Calculated properties

compound; symmetry; theory; remark; electron effective mass [m₀]
Ga2Al3AsSb4; Cm; DFT (r2SCAN); doubtful; 0.09